Computed values

According to rVV10, C6H2F2N2O (P2_12_12_1) (remark: without LO-TO splitting) has a highest zone-center phonon of 3140 cm⁻¹.

According to PET-MAD-S 1.6 (machine-learned potential), Ag3Al5 (Cm) (remark: without LO-TO splitting) has a highest zone-center phonon of 322 cm⁻¹.

At the MACE-MPA-0 (machine-learned potential) level, YLuTi2O7 (C2) (remark: without LO-TO splitting) shows a highest zone-center phonon of 770 cm⁻¹.

According to PET-OMAD-S+D3(BJ) (machine-learned potential), BeCd6Se7 (R3) (remark: without LO-TO splitting) has a highest zone-center phonon of 467 cm⁻¹.

At the PBEsol level, LaLuGeN2O2 (P3m1) (remark: without LO-TO splitting) shows a highest zone-center phonon of 977 cm⁻¹.

According to PBEsol, NaCdCO3F (P-6m2) (remark: without LO-TO splitting) has a highest zone-center phonon of 1441 cm⁻¹.

At the PET-OMat-S (machine-learned potential) level, Co5NiIn6 (Cmmm) (remark: without LO-TO splitting) shows a highest zone-center phonon of 204 cm⁻¹.

At the LDA level, Sn2CdS3 (I4/mmm) (remark: without LO-TO splitting) shows a highest zone-center phonon of 248 cm⁻¹.

At the PET-MAD-S 1.6 (machine-learned potential) level, LaZnGa (P63mc) (remark: without LO-TO splitting) shows a highest zone-center phonon of 165 cm⁻¹.

At the MACE-MPA-0 (machine-learned potential) level, TaMoO5 (P4/nmm) (remark: without LO-TO splitting) shows a highest zone-center phonon of 947 cm⁻¹.

According to MACE-MPA-0 (machine-learned potential), MoIr3Ni2 (C2/m) (remark: without LO-TO splitting) has a highest zone-center phonon of 201 cm⁻¹.

At the PBEsol level, TiTa2Mo (Fm-3m) (remark: without LO-TO splitting) shows a highest zone-center phonon of 233 cm⁻¹.

According to PBEsol, CaZrSeO6 (P312) (remark: without LO-TO splitting) has a highest zone-center phonon of 673 cm⁻¹.

At the PET-OMat-S (machine-learned potential) level, HfWO4 (P-42_1m) (remark: doubtful: it relaxed to a cell whose proportions differ from the given one's by over 8%; without LO-TO splitting) shows a highest zone-center phonon of 747 cm⁻¹.

At the r²SCAN+rVV10 level, FeMoSe4Cl (P4/nmm) (remark: doubtful; without LO-TO splitting) shows a highest zone-center phonon of 343 cm⁻¹.

According to r²SCAN, Ti2Ni4CdGa (P4/mmm) (at the lattice parameters of Ti2Ni4InGa) (remark: without LO-TO splitting) has a highest zone-center phonon of 265 cm⁻¹.